First-principles data

r²SCAN+D3(BJ) predicts that a sheet of MgPSe3 in R-3 (2 layers) has a cleavage energy of 0.29 J/m2.
HSEsol gives tetragonal BaCoGe in #129 a computed E_gap of 0.00 eV.
HSE06 predicts that a neutral native yttrium interstitial in hexagonal Y6AlTe2 in #189 (pure-element reservoirs, 27-atom supercell) (remark: doubtful: it includes the strain energy of another functional's geometry) has an E_f of 2.28 eV.
HSE06 gives Pb substituting for As in BaRh2GaAs in I4mm (1 in 5) (remark: doubtful: it includes the strain energy of another functional's geometry) a substitution energy of 1.73 eV.
TASK predicts that a sheet of BiSBr in P21/m (2 layers) has a harmonic mean of the directional hole effective masses of 1.399 m0.
HSE06 gives the (11-20) surface plane of rhombohedral Pb2STe in #160 (thickness t = 10.6 Å) a computed minimum direct energy gap of 1.858 eV.
PET-OMat-S+D3(BJ) (machine-learned potential) gives a freestanding sheet of monoclinic WMo2Se4Te2 in #8 (1-layer-thick film) a cleavage energy of 0.57 J/m2.
r2SCAN gives the (11-20) surface of InAlAs2 in P3m1 (16.6 Å film) an E_vac − E_CBM of 3.82 eV.